{"compound": "ordered PbGeSe0.5S0.5Te", "space_group": "Pm", "method": "DFT-PBEsol", "remark": "without LO-TO splitting", "highest zone-center phonon [cm-1]": 201}
{"compound": "Al2Sn4O11", "space_group": "P-1", "method": "rVV10", "lowest optical phonon at the zone centre (negative if imaginary) [cm⁻¹]": 69.42}
{"compound": "ordered In0.5Ga0.5P", "space_group": "P3m1", "system": "-1.5% uniaxial strain along [1-100]", "method": "DFT-r2SCAN", "energy relative to the unstrained cell [meV/atom]": 1.883, "uniaxial stress, positive in tension [GPa]": -1.696}
{"compound": "ordered SnS1.5Te0.5", "space_group": "P-3m1", "system": "-0.5% biaxial strain in the (0001) plane", "method": "r²SCAN+D3(BJ)", "strain normal to the (0001) plane [%]": 0.458}
{"compound": "WAg5", "space_group": "R32", "method": "DFT-PBEsol", "resistivity at 300 K [μΩ cm]": 78.0}
{"compound": "HfPd2", "space_group": "P6/mmm", "method": "HISS", "density of states within about 0.2 eV of the Fermi level [states/eV per atom]": 0.673, "mean Fermi velocity [10⁵ m/s]": 5.765}
{"compound": "Sn6SiO8", "space_group": "F-43m", "system": "+2.25% shear strain between [110] and [001]", "method": "DD-r²SCANH+SOC", "computed smallest direct gap [eV]": 3.344}
{"compound": "HfSi2GeS8", "space_group": "Cmm2", "method": "TASK", "density of states within about 0.4 eV of the Fermi level [states/eV per atom]": 0.080}
{"compound": "La2GeMoO8", "space_group": "I-4", "system": "+0.8% biaxial strain in the (001) plane", "method": "DFT-PBEsol", "remark": "without LO-TO splitting", "highest zone-center phonon [cm-1]": 874}
{"compound": "ordered Rb0.5Na0.5SnCl3", "space_group": "R3", "method": "DFT-PBEsol", "computed band gap [eV]": 2.37}
{"compound": "Sr2SiO4", "space_group": "Fddd", "method": "DFT-PBEsol", "remark": "doubtful", "hole mass (harmonic mean over directions) [m_e]": 2.152}
{"compound": "ordered CuIn0.5Ga0.5O2", "space_group": "C2/m", "method": "PBEsol+U", "electron effective mass [m_e]": 0.33}
{"compound": "Ta5Mo3", "space_group": "Im-3m", "method": "MACE-MPA-0 (machine-learned potential)", "bulk modulus [GPa]": 247}
{"compound": "KC2N2Br", "space_group": "C2/m", "method": "DFT-PBEsol", "volume [Å³/atom]": 24.4}
{"compound": "V2Pd", "space_group": "Fmmm", "method": "vdW-DF2", "remark": "doubtful: it includes the strain energy of another functional's geometry", "formation energy [eV/atom]": -0.03}
{"compound": "LaOsSi3", "space_group": "I4mm", "method": "DFT-PBEsol", "formation energy [eV/atom]": -0.70}